Calculations on trigonal ordered Pt2AgSe1.5S1.5 [P3m1, no. 156] with AM05 (remark: doubtful: the gap is so narrow that the bands may be crossed or inverted) yield a computed band gap of 0.1 eV.
With HSE12s, we obtain for Co2B [I4/mcm] (+1% uniaxial strain along [110], other dimensions held) (remark: doubtful: it relaxed to a cell whose proportions differ from the given one's by over 8%) a computed band gap of 0.0 eV. Experiment gives unstrained Co2B (I4/mcm) a band gap of 0 eV (a metal, no gap).
Calculations on triclinic C8H26Al2N4 [P-1, no. 2] (+2% biaxial strain in the (001) plane) with HSE06+D3 yield a computed band gap of 5.0 eV.
With DFT (LDA), we obtain for cubic C6N4 [P-43m, no. 215] a computed band gap of 3.6 eV.
Calculations on La4RuAg2 [C2/m] (at 6 GPa) with hybrid DFT (HSE06) yield a computed band gap of 0.0 eV.
Calculations on gamma-PbGe4O9 (+1.2% uniaxial strain along [100]) with GW (G0W0@r²SCAN) yield a computed band gap of 5.4 eV.
With AK13, we obtain for Mg2Sn2PAs3 [P1] a computed band gap of 1.8 eV.
With hybrid DFT (HSE06), we obtain for monoclinic NbWS5 [P21/m, no. 11] (on the lattice of NbWSe5) a computed band gap of 0.0 eV.
Calculations on NaTl2TaSe4 [I-42m] with GAM yield a computed band gap of 1.7 eV.
With PBEsol+D3(BJ), we obtain for orthorhombic ordered Li4Sn0.5Ge0.5O4 [Amm2, no. 38] a computed band gap of 3.3 eV.
Calculations on Nb2PtCo3 [R-3m] (+2% uniaxial strain along [1-100], other dimensions held) with DFT (r2SCAN) yield a computed band gap of 0.0 eV.
Calculations on LuOF [R-3m] (on the lattice of DyOF) with hybrid DFT (HSE06) yield a computed band gap of 6.5 eV.
With r²SCAN+rVV10, we obtain for hexagonal GeSb4Te7 [P-3m1] (+1.5% shear strain between [0001] and [1-100]) a computed band gap of 0.3 eV. In the lab, GeSb4Te7 (amorphous) shows an optical gap of 0.5 eV (film, optical transmission).
With DFT (r2SCAN), we obtain for rhombohedral BiFeO3 [R3c, no. 161] (-1% biaxial strain in the (11-20) plane) a computed band gap of 1.9 eV.
With DFT (r2SCAN), we obtain for trigonal Mo3Ir2NiSi3 [P3m1, no. 156] a computed band gap of 0.0 eV.
Calculations on C20H20AsF6O4S12 [P-1] (at 4 GPa) with HSE06+D3(BJ) yield a computed band gap of 0.0 eV.
With DFT (r2SCAN), we obtain for orthorhombic ordered Hg0.25Mg0.5Zn0.25Te [Pmm2, no. 25] a computed band gap of 1.4 eV.
Calculations on rhombohedral SnBiTe3 [R-3, no. 148] with HSE06+D3 yield a computed band gap of 0.7 eV.
Calculations on monoclinic ordered Cs2Cd0.5Zn0.5Ge [C2/m, no. 12] (-1.5% biaxial strain in the (001) plane) with hybrid DFT (HSE06) yield a computed band gap of 0.9 eV.
With rev-vdW-DF2, we obtain for As2SSe2 [C2/m] (at 2 GPa) a computed band gap of 0.5 eV. Experiment gives As2SSe2 (amorphous) at ambient pressure an optical gap of 1.62 eV (298 K, glass; edge at 15% transmission, 0.178 cm thick (absorption about 8 cm-1), optical transmission).
With vdW-DF-cx, we obtain for rhombohedral ordered Mg0.25Cd0.5Zn0.25Te [R3m, no. 160] (-1.5% biaxial strain in the (0001) plane) a computed band gap of 1.0 eV.
With DFT (r2SCAN), we obtain for trigonal SrCd5Bi4 [P-3m1, no. 164] (-0.5% uniaxial strain along [11-20]) a computed band gap of 0.0 eV.
With DFT (r2SCAN), we obtain for trigonal Hf3CoNi2Si3 [P3m1, no. 156] (+3% uniaxial strain along [0001]) a computed band gap of 0.0 eV.
Calculations on monoclinic ordered Ba0.25Sr0.75PtTe [C2/m, no. 12] with hybrid DFT (HSE06) yield a computed band gap of 0.0 eV.
With DFT (r2SCAN), we obtain for tetragonal Ta4TiNbFe2 [P4/mmm, no. 123] a computed band gap of 0.0 eV.
Calculations on rhombohedral CeNF [R-3m, no. 166] (+1.8% shear strain between [1-100] and [0001]) with hybrid DFT (HSE06) yield a computed band gap of 2.2 eV.
Calculations on Zr3TiO8 [Cmmm] with BEEF-vdW yield a computed band gap of 2.5 eV.
Calculations on ZnTiN2 [I-42d] with DD-RSH-CAM yield a computed band gap of 3.1 eV.
With DFT (LDA), we obtain for tetragonal AuCu2GeTe4 [I-42m, no. 121] (+3% biaxial strain in the (001) plane, other dimensions held) a computed band gap of 0.0 eV.
Calculations on orthorhombic AgC2N3 [Cmcm, no. 63] with TPSSh yield a computed band gap of 3.8 eV.
With DFT-PBEsol, we obtain for rhombohedral SrB2PtO6 [R-3, no. 148] (-3.6% biaxial strain in the (0001) plane, other dimensions held) a computed band gap of 2.5 eV.
Calculations on orthorhombic MgNi2O5 [Cmcm, no. 63] (no spin) with DFT-PBEsol yield a computed band gap of 0.0 eV.